| compound | symmetry | theory | remark | result |
|---|---|---|---|---|
| CsLiTeBr4Cl2 | C2, no. 5 | HSE12 | doubtful: it includes the strain energy of another functional's geometry | energy of mixing ΔE_mix (reference states: CsLiTeCl6 and CsLiTeBr6, both in space group P312) -0.258 meV per atom |
| MgCdZn2 | I4/mmm, no. 139 | BEEF-vdW | without LO-TO splitting | highest Γ-point phonon frequency 201 cm⁻¹ |
| MgHf2O5 | Cmcm | DFT (r2SCAN) | - | ΔE_f -3.55 eV/atom |
| In2GaSb3 | P3m1 | MACE-MPA-0 (machine-learned potential) | - | C44 16.64 GPa; Poisson's ratio (Hill) 0.304; Vickers hardness H_V from an empirical formula 2.938 GPa; speed of sound (longitudinal, polycrystalline) 3.576 km s⁻¹; transverse sound velocity v_t of the polycrystalline aggregate 1.897 km s⁻¹; elastic-constant Debye temperature T_D 194.8 K |